DFT results

Calculations on a neutral Sc vacancy (next to 2 Ge, 3 S and 1 Sc) in Ge1 S2 Sc4 in P2₁/m (28-atom cell) with DFT-HSE06 yield a near-Fermi-level density of states (DOS, window half-width ≈ 0.4 eV) of 0.450 states/eV per atom.